First-principles data

## a-InGaZnO4 (cooling rate 270 K/ps), H atom (neighbours Ga at 1.54 Å (which has 3 O); nearest O at 2.70 and 2.80 Å) at an O vacancy holding one H (charge -1; as H on metal; the missing O was bonded to 2 In and 1 Ga; nearest metals In at 1.8 Å, Ga at 2.1 Å, In at 2.4 Å, In at 3.5 Å and Ga at 3.5 Å)
r2SCAN results
remark: such values missed their lab check, which had only other elements; a learned potential made the glass; it may ionize in a larger cell; metals trap two of the electrons, and in HSE06 such forms are almost never as stable as charge +1
²H quadrupole coupling constant C_Q: 0.080 MHz
electric-field-gradient (EFG) asymmetry η: 0.01